| Compound | Case | Theory | Remark | Longitudinal sound speed along c at open circuit [km/s] |
|---|---|---|---|---|
| Zn-doped wurtzite BeO with Zn on 16.7% of cation sites | fully relaxed Be₄₀Zn₈O₄₈ supercell, one special quasi-random structure | r2SCAN | not checked against measurements | 10.46 |
| wurtzite AlN with Mg on 16.7% of the cation sites and Hf on 16.7% of the cation sites | (0001) film at -1% biaxial strain, one quasi-random Al32Mg8Hf8N48 cell | r2SCAN | not checked against measurements | 7.87 |
| wurtzite AlN with Sc on 41.7% of the cation sites | (0001) film at +2% biaxial strain, one quasi-random Al28Sc20N48 cell | r2SCAN | not checked against measurements | 8.09 |
| B-doped wurtzite AlN with B on 8.33% of cation sites | (0001) film, in-plane biaxial strain +3%, a single quasi-random Al₄₄B₄N₄₈ configuration | r2SCAN | not checked against measurements | 10.62 |
| B-doped wurtzite GaN with B on 8.33% of cation sites | fully relaxed Ga₄₄B₄N₄₈ supercell, one special quasi-random structure | HSE06 | not checked against measurements | 8.33 |
| wurtzite AlN alloyed with Mg and Zr at 16.7% and 16.7% of the cation sites, respectively | (0001) film, in-plane biaxial strain +2%, a single quasi-random Al₃₂Mg₈Zr₈N₄₈ configuration | r2SCAN | not checked against measurements | 8.39 |
| wurtzite AlN alloyed with B and La at 12.5% and 12.5% of the cation sites, respectively | fully relaxed Al₃₆B₆La₆N₄₈ supercell, one special quasi-random structure | HSE06 | - | 8.87 |
| wurtzite Al₀.₇₅Sc₀.₂₅N alloyed with Zn and Zr at 2.08% and 2.08% of the cation sites, respectively | fully relaxed Al₃₄Sc₁₂ZrZnN₄₈ supercell, one special quasi-random structure | PBEsol | - | 8.78 |
| wurtzite ZnO alloyed with Li and Sc at 8.33% and 8.33% of the cation sites, respectively | fully relaxed Zn₄₀Li₄Sc₄O₄₈ supercell, one special quasi-random structure | PBEsol | not checked against measurements | 5.67 |
| wurtzite Al0.67Sc0.33N with Ga on 8.33% of the cation sites | (0001) film at +1% biaxial strain, one quasi-random Al28Sc16Ga4N48 cell | r2SCAN | not checked against measurements | 8.38 |
| wurtzite AlN alloyed with Mg and Ti at 4.17% and 4.17% of the cation sites, respectively | fully relaxed Al₄₄Mg₂Ti₂N₄₈ supercell, one special quasi-random structure | r2SCAN | - | 10.73 |
| wurtzite AlN with Dy on 8.33% of the cation sites | stress-free, one quasi-random Al44Dy4N48 cell | PBEsol | - | 9.22 |